formula & case & functional & remark & mean static electronic polarisability [Å³] \\
\hline
gaseous ZrCl3(OMe) & name: trichloro(methoxo)zirconium & ωB97M-V without VV10//ωB97X-D3(BJ) & not checked against measurements & 15.0 \\
gaseous MoCl5(OH) & name: pentachloro(hydroxo)molybdenum & ωB97M-V without VV10//ωB97X-D3(BJ) & not checked against measurements & 20.4 \\
gaseous SiMe2(NMe2)2 & name: bis(dimethylamino)dimethylsilane & ωB97M-V without VV10//ωB97X-D3(BJ) & not checked against measurements & 17.6 \\
gaseous COCl2 & name: carbonyl chloride & ωB97M-V without VV10//ωB97X-D3(BJ) & not checked against measurements & 6.72 \\
gaseous IrO2Br2 & name: dibromodioxoiridium & ωB97M-V without VV10//ωB97X-D3(BJ) & not checked against measurements & 13.2 \\
gaseous InMe(Me-amd) & name: (N,N'-dimethylacetamidinato)(methyl)indium & ωB97M-V without VV10//ωB97X-D3(BJ) & not checked against measurements & 19.0 \\
gaseous ZnMe(NMe2) & name: (dimethylamido)(methyl)zinc & ωB97M-V without VV10//ωB97X-D3(BJ) & not checked against measurements & 11.2 \\
gaseous AlHCl & name: chlorohydridoaluminium & ωB97M-V without VV10//ωB97X-D3(BJ) & not checked against measurements & 7.61 \\
gaseous SiOCl(OH) & name: chloro(hydroxo)oxosilicon & ωB97M-V without VV10//ωB97X-D3(BJ) & not checked against measurements & 6.52 \\
gaseous GaI & name: gallium monoiodide & ωB97M-V without VV10//ωB97X-D3(BJ) & not checked against measurements & 10.7 \\
gaseous SnOF & name: fluorooxotin & ωB97M-V without VV10//ωB97X-D3(BJ) & not checked against measurements & 6.37 \\
gaseous Ti(NMe2)2(OH) & name: bis(dimethylamido)(hydroxo)titanium & ωB97M-V without VV10//ωB97X-D3(BJ) & not checked against measurements & 17.3 \\